Relaxed structures from a DFT study of an ordered monolayer of the thiol C6H6S (R-SH → RS* + H*, R = phenyl, H* on a surface anion) on bare α-Al2O3(0001)

They can include metastable forms, forms that only their symmetry keeps from distorting, and reference structures, such as a clean host or a free molecule. Many lattices were held, and may come from another functional. Learned potentials proposed many of the starting structures, and made any amorphous part.

A slab (16 Al, 12 C, 12 H, 24 O and 2 S atoms), relaxed in rev-vdW-DF2 with the first 10 atoms held:
66
Lattice="2.6948 7.7793 0 -4.4914 1.5559 0 0 0 30" pbc="T T F"
Al -4.49 1.556 1
Al -0.897 4.668 1
O -1.574 0.59 1.137
O -3.192 2.625 1.137
O -0.621 3.009 1.137
O -2.472 5.258 1.137
O 0.401 5.737 1.137
O -1.519 7.677 1.137
Al -3.592 4.149 2.002
Al 0.001 7.261 2.002
Al -1.796 2.075 2.297
Al -2.692 6.744 2.301
O -0.222 1.617 3.299
O -2.194 3.66 3.287
O 0.614 4.046 3.285
O -1.109 6.298 3.302
O 1.401 6.791 3.304
O -0.277 8.714 3.323
Al -0.005 0.004 4.188
Al -0.894 4.662 4.177
Al -3.591 4.149 4.618
Al 0.002 7.271 4.658
O -2.258 5.136 5.431
O -3.404 2.529 5.509
O -0.601 3.217 5.492
O 0.264 5.634 5.497
O -1.555 7.912 5.524
O -1.39 0.489 5.585
Al -2.663 6.645 6.385
Al -1.832 2.143 6.461
Al -4.461 1.576 6.793
Al -0.834 4.678 6.797
O -1.267 6.266 7.543
O -2.017 3.601 7.595
O -2.937 1.152 7.667
O -0.316 1.639 7.748
O 0.695 4.291 7.666
O 1.558 6.86 7.988
Al -3.39 4.309 8.4
Al -0.165 7.328 8.372
H -0.827 1.493 8.578
H 2.007 6.459 8.808
S -1.262 7.045 10.299
S -3.294 3.403 10.437
H -0.358 4.388 10.883
H -1.357 0.545 11.161
C 0.857 2.866 11.842
C 0.068 4.019 11.819
C -0.679 7.804 11.796
C 0.624 8.268 11.989
H 1.916 5.819 12.733
C -1.561 7.744 12.884
C -0.21 4.682 13.015
H -0.836 5.569 12.994
H -2.498 3.071 13.079
C -3.117 3.966 13.064
C -1.655 0.853 13.271
H -0.636 1.207 13.415
C 0.287 4.22 14.235
C -1.134 8.101 14.162
C -3.402 4.636 14.253
C 0.176 8.535 14.362
H -1.838 8.032 14.995
H -2.986 4.256 15.191
H 0.049 4.756 15.158
H -2.169 1.033 15.36

A slab (24 Al, 12 C, 12 H, 36 O and 2 S atoms), relaxed in rev-vdW-DF2 with the first 15 atoms held:
86
Lattice="1.7966 12.4468 0 -4.4914 1.5559 0 0 0 30" pbc="T T F"
Al -4.49 1.556 1
Al -0.897 4.668 1
Al -1.796 9.335 1
O -1.574 0.59 1.137
O -3.192 2.625 1.137
O -0.621 3.009 1.137
O -2.472 5.258 1.137
O 0.401 5.737 1.137
O -1.519 7.677 1.137
O 1.121 8.369 1.137
O -0.498 10.404 1.137
O -2.417 12.344 1.137
Al -3.592 4.149 2.002
Al 0.001 7.261 2.002
Al -0.897 11.929 2.002
Al -1.796 2.078 2.3
Al -2.696 6.74 2.302
Al 0.901 9.852 2.3
O -0.219 1.622 3.293
O -2.202 3.666 3.303
O -3.886 5.6 3.299
O -1.118 6.294 3.297
O -3.086 8.332 3.302
O -0.28 8.709 3.292
O -2.006 10.954 3.3
O 0.502 11.449 3.306
O -1.175 13.386 3.299
Al -4.486 1.57 4.181
Al -0.91 4.67 4.195
Al -1.788 9.326 4.175
Al -3.608 4.165 4.642
Al -0.002 7.241 4.636
Al -0.876 11.927 4.634
O -1.384 0.504 5.519
O -3.426 2.534 5.535
O -0.651 3.191 5.513
O -2.286 5.151 5.494
O 0.211 5.613 5.491
O -1.491 7.892 5.544
O -3.202 9.832 5.489
O -0.673 10.261 5.51
O -2.403 12.568 5.463
Al 0.957 9.889 6.399
Al -1.869 2.094 6.453
Al -2.704 6.719 6.493
Al -0.913 4.633 6.797
Al -1.84 9.337 6.762
Al -2.697 13.951 6.794
O -3.868 5.773 7.627
O -2.941 8.222 7.607
O -2.22 10.861 7.634
O 0.605 11.297 7.59
O -2.952 1.087 7.666
O -2.058 3.529 7.678
O -1.314 6.163 7.713
O -0.353 1.519 7.83
O -0.327 8.826 7.906
Al 0.027 7.071 8.263
Al -0.937 11.892 8.25
Al -3.486 4.255 8.358
H -0.955 1.389 8.601
H -0.149 9.461 8.646
H -2.694 6.859 9.542
H -3.074 9.268 10.072
C -3.515 7.139 10.199
S -0.274 11.412 10.349
C 0.684 6.956 10.404
S -3.957 4.413 10.596
C 0.208 4.582 10.814
H -2.746 1.645 11.192
C -0.341 7.339 11.298
H -0.526 8.401 11.481
C -1.418 12.016 11.571
C -0.803 4.988 11.708
C -1.526 13.395 11.808
C -1.064 6.343 11.95
H -1.398 4.227 12.216
H -2.044 10.052 12.222
C -2.138 11.129 12.383
H -1.861 6.615 12.647
C -2.359 13.872 12.82
H -4.249 2.503 12.97
C -2.969 11.612 13.395
C 1.406 11.429 13.618
H 0.958 9.351 14.013
H 0.741 11.808 14.397
